C11H12ClF3N2O2RuS in P-1 | r2SCAN+rVV10 | zz component of the Ru electric-field-gradient tensor in its principal axis system 9.04 ×10²¹ V/m² | quadrupole asymmetry parameter for ruthenium 0.15 | magnitude of e²qQ/h at the Ru site 101 MHz | position of the highest-frequency peak in the ruthenium NQR spectrum 30.0 MHz | zz component of the S electric-field-gradient tensor in its principal axis system 2.43 ×10²¹ V/m² | quadrupole asymmetry parameter for sulfur 0.69
Dy2Co3Ge5 in C2/c | r2SCAN | Dy 5d projected DOS at the Fermi level (states/eV per Dy atom) 0.43 | Co 3d projected DOS at the Fermi level (states/eV per Co atom) 0.74 | Ge 4s projected DOS at the Fermi level (states/eV per Ge atom) 0.023 | Ge 4p projected DOS at the Fermi level (states/eV per Ge atom) 0.21
Y7FeI12 in R-3 | r2SCAN+rVV10 | V/N 36.4 Å³/atom
Au2Ag3Ge in Imma | r2SCAN | real part of the dielectric constant at a wavelength of 633 nm -9.8 | imaginary part of the dielectric constant at a wavelength of 633 nm 18